DFT results

CuInSn (P4/nmm), (100) surface, 11.2 Å film by N12 (remark: doubtful) => density of states within about 0.2 eV of the Fermi level 0.448 states/eV per atom
SnGe<sub>3</sub> (Pmm2), (010) surface, 13.7 Å slab, dangling bonds saturated with H by GGA-PBEsol => density of states within about 0.2 eV of the Fermi level 0.033 states/eV per atom, surface energy relative to the bulk and H2 molecules 0.341 J/m²